First-principles data

When V3Ni2 (I4/mmm) is calculated with SCAN+rVV10 (remark: doubtful: it includes the strain energy of another functional's geometry), the formation enthalpy is -0.2 eV per atom.

When a neutral iodine interstitial in rhombohedral Ca2AsI (R-3m, No. 166) (vs. pure elements, 28 atoms/cell) is calculated with DFT (LDA) (remark: doubtful: it includes the strain energy of another functional's geometry), the formation enthalpy is 0.4 eV.